When strontium hafnium oxide (Sr3Hf2O7) (Ccce) is calculated with DFT (r2SCAN), the heat of formation is -3.55 eV/atom.
We ran r2SCAN+rVV10 on lead tungsten oxide (Pb3WO6) (C2/c) and found that its heat of formation is -1.78 eV/atom.